Simulation summary

bare InAs(110), surface In atom (bonded to H and 3 As; 0.1 Å below the adsorbate-free surface's top heavy atom) beside the adsorbed product of the step H2 → H* + H* (H2 dissociates at a bond to H), coverage 0.64 per nm² by r²SCAN+rVV10 (remark: the product may have lower forms) -> bond length In-H 1.73 Å, shortest bond length In-As 2.63 Å, longest bond length In-As 2.75 Å